Calculated properties

Compound, Symmetry, Theory, Shear modulus [GPa], Elastic modulus [GPa]
La2Pd2Se (lanthanum palladium selenide), "P-3m1, #164", r2SCAN, 18, 49
ordered In0.5Ga0.5N, "P-4, #81", r2SCAN, 77, 200
ScTi5N4 (scandium titanium nitride), "C2/m, #12", r2SCAN, 134, 330
ordered NaIn0.75Ga0.25GeSe4, "P-4, #81", r2SCAN+rVV10, 10, 27